Compound  Symmetry  Case  Method  Remark  Result
CsRu₂AsP  Cmcm, No. 63  -  SevenNet-0 (machine-learned potential)  -  transverse acoustic velocity v_T in polycrystalline form 1.692 km/s; θ_D^el 195.5 K
Sn₂PtSe₆  R3̄, No. 148  free-standing 2D crystal, 2-layer  vdW-DF3-opt2  -  EA 5.0 eV
Ba2Ag3PdZn4  C222  -  r2SCAN+SOC  doubtful: it includes the strain energy of another functional's geometry  ΔE_mix vs. I4/mmm BaAg₂Zn₂ and I4/mmm BaPd₂Zn₂ 5.520 meV atom⁻¹
YAuSi  P6₃mc, No. 186  -  optB88-vdW  doubtful: it relaxed to a cell whose proportions differ from the given one's by over 8%  formation energy per atom -0.8 eV per atom